Calculated properties

Formula	Case	Theory	Remark	Result
reaction Al(N(CH3)2)2(MeCp)* → Al(N(CH3)2)(MeCp)* + N(CH3)2* on Al/Sc-terminated Al3Sc(111)	-	RPBE//rev-vdW-DF2	this method puts whole depositions too far uphill	reaction energy (each species adsorbed separately) -0.36 eV
the reaction Al(EtCp)Cl2* → Al(EtCp)Cl* + Cl* on Al/Co-terminated CoAl(110)	-	optB88-vdW//rev-vdW-DF2	this method puts whole depositions too far uphill	reaction energy (each species adsorbed separately) -0.08 eV
the reaction SiH2Br2* → SiHBr2* + H* on Si-terminated TaSi2(10-12)	-	r²SCAN+rVV10//rev-vdW-DF2	not checked against measurements	reaction energy (each species adsorbed separately) -0.47 eV
phosphosilicate glass (PSG) with P:Si = 1:8 (Si₃₂P₄O₇₄ model)	reaction P=O + H2O → P(OH)-OH of one molecule with one P=O bond, averaged over 3 representative bonds	r²SCAN+rVV10	this method missed its lab check on reaction energies; the glass is a bond-switching model	reaction energy (from the free gas and the empty glass, negative if favourable) 0.34 eV
clean Si(001) 2×1	reaction C2H4(g) → C2H4* (addition to dangling bonds; one C atom bonds to each site) at neighbouring atoms of two dimers in one row (bare Ge and bare Ge), lateral cell area of 2.36 nm²	RPBE//r²SCAN+rVV10	not checked against measurements; a state with two lone dangling bonds may have a lower, spin-polarized form	reaction energy (from the separated reactants to the product) -0.42 eV
the reaction MoCl* + H* → Mo* + HCl* on Mo/Si-terminated tetragonal MoSi2(110)	-	RPBE//rev-vdW-DF2	this method puts whole depositions too far uphill	reaction energy (each species adsorbed separately) 1.99 eV
COH* dissociation into OH* and C* on the Co/Si-terminated CoSi(100) surface	-	RPBE//rev-vdW-DF2	not checked against measurements; the surface itself rearranges	reaction energy (each species adsorbed separately) -0.13 eV
amorphous Si₄₄N₆₂H₂₆ (a model of SiN:H at 20 at.% H concentration)	reaction Si-H + H2O → Si-OH + H2 of one molecule with one Si-H bond, at one 1.48 Å Si–H bond selected for a low product energy, attacked Si coordinated by 1 H and 3 N, leaving H by 1 Si	r²SCAN+rVV10	this method missed its lab check on reaction energies; the glass is a bond-switching model	reaction energy (from the free gas and the empty glass, with the by-product removed to the gas, negative if favourable) -1.46 eV
SiCl₂* → SiCl* + Cl* on the Si-terminated NbSi₂(10-12) surface	-	optB88-vdW//rev-vdW-DF2	not checked against measurements	reaction energy (each species adsorbed separately) -0.76 eV
decomposition of surface-bound CH₂NH₂ to surface-bound CHNH₂ and hydrogen adatom on Rh(111)	-	optB88-vdW//rev-vdW-DF2	not checked against measurements	reaction energy (each species adsorbed separately) 0.01 eV
surface reaction Ta(CO)₄_ads → Ta(CO)₃_ads + CO_ads on Al₃Ta(110), Al termination	-	RPBE//rev-vdW-DF2	this method puts whole depositions too far uphill	reaction energy (each species adsorbed separately) -0.08 eV
reaction Ti(CH3CH(CH3)O)2(NH3)* → Ti(CH3CH(CH3)OH)(CH3CH(CH3)O)(NH2)* on N/Ti-terminated TiN(100)	-	rev-vdW-DF2	this method puts whole depositions too far uphill	reaction energy (each species adsorbed separately) 0.78 eV
amorphous Si3N4 with 4.3 NH2 and 4.3 NH per nm²	reaction N-H* + SiH2I2 → N-SiH2I* + HI, 1.16 nm² cell	ωB97M-V//r²SCAN+rVV10	not checked against measurements; its edge-sharing tetrahedra may be unusually reactive; one patch of a glass that a learned potential made; the adsorbed by-product has given its proton to another atom; the slab has a lower form	reaction energy (from the separated reactants to the adsorbed products) -1.52 eV; desorption energy of the gaseous product 1.12 eV
Cu₂O(100) with a bridging OH density of 5.6 nm⁻², as a model of the native oxide on Cu	reaction Ru(dmpd)2 → C14H21Ru* + H* (by C-H scission; Ru(dmpd)2 = bis(2,4-dimethylpentadienyl)ruthenium), slab cell with a surface area of 1.43 nm²	r²SCAN+rVV10	not checked against measurements	reaction energy (from the separated reactants to the adsorbed products) 0.25 eV
otherwise bare Si(001)-(2×1) strained +1.5% in plane	reaction BH2* → BH* + H* (decomposition of an adsorbed fragment; the group's H moves to a surface Si atom that is three or more bonds from its site, and its B atom bonds to a surface Si atom that is two bonds from its site) at the two atoms of one dimer (Si-BH2 and Si-H), lateral cell area of 2.44 nm²	r²SCAN+rVV10	not checked against measurements; a bare dimer is flat rather than buckled in some state; on this stretched face a flat dimer may be lower; other bonds change too; the surface rearranged as it relaxed	reaction energy -0.75 eV
reaction CH3NCH* → CH3N* + CH* on Si/Ti-terminated C54-TiSi2(131) (axes a < b < c)	-	optB88-vdW//rev-vdW-DF2	not checked against measurements	reaction energy (each species adsorbed separately) -0.98 eV
dissociation step *CH₃N(CH₂)CHO → *CH₃NCHO + *CH₂ on the (111) facet of Cu	-	r²SCAN+rVV10//rev-vdW-DF2	not checked against measurements	reaction energy (each species adsorbed separately) 0.14 eV
decomposition of surface-bound CHNH₂ to surface-bound CNH₂ and hydrogen adatom on Ir(111)	-	RPBE//rev-vdW-DF2	not checked against measurements	reaction energy (each species adsorbed separately) -0.33 eV
fluorinated silicate glass (SiOF) containing 7 at.% F (Si₃₆F₈O₆₈ cell)	reaction Si-O + HCl → Si-Cl + H-O of one molecule with one Si-O bond, one representative site, d(Si–O) = 1.6 Å, ∠Si–O–Si = 136°, attacked Si bound to 3 O + 1 F, leaving O to 2 Si	r²SCAN on r²SCAN+rVV10 geometries	the same calculation in r2SCAN+rVV10 missed its lab check on reaction energies; the glass is a bond-switching model	reaction energy (from the free gas and the empty glass, negative if favourable) 0.94 eV
the reaction MoO2(acac)2* + O* → MoO2(CH3C(O)CHC(CH2)O)(acac)* + OH* on Mo(321)	acac: acetylacetonate	rev-vdW-DF2	this method puts whole depositions too far uphill	reaction energy (each species adsorbed separately) -1.14 eV
a-SiO₂ with 4.1 F/nm²	reaction Mo(CO)6 → Mo(CO)5* + CO, slab cell with a surface area of 1.45 nm²	ωB97M-V//r²SCAN+rVV10	not checked against measurements; one patch of a glass that a learned potential made; the slab has a lower form	reaction energy (from the separated reactants to the adsorbed products) 0.71 eV; reaction energy (from the separated reactants to the separated products) 0.83 eV; desorption energy of the gaseous product 0.13 eV
the reaction cyclo[CH(O)CH2CH2CHCHCH]* + O* → cyclo[CCH(O)CH2CH2CHCH]* + OH* on Ru(10-11)	-	optB88-vdW//rev-vdW-DF2	not checked against measurements	reaction energy (each species adsorbed separately) 0.37 eV
bare Si(001)-2×1 surface with one Sn atom occupying the closest equivalent top-layer position that has no bond to the site	reaction AsH3(g) → AsH2* + H* (dissociative adsorption) at the two atoms of one dimer (bare Si and bare Si), lateral cell area of 2.36 nm²	HSE06-D3(BJ)//r²SCAN+rVV10	not checked against measurements	reaction energy (from the separated reactants to the product) -2.55 eV
formation of Mo(NH₂)F₂* and HF* from Mo(NH₂)F₃* and H* on the (001) facet of β-Mo₂N terminated by both molybdenum and nitrogen	-	rev-vdW-DF2	this method puts whole depositions too far uphill	reaction energy (each species adsorbed separately) 1.79 eV